Sr3Li2AuSn3 in R32 | r2SCAN+SOC (remark: doubtful: the cell and its end members may not have kept one structure) | ΔE_mix vs. P-6m2 SrLiSn and P-6m2 SrAuSn: 12.65 meV per atom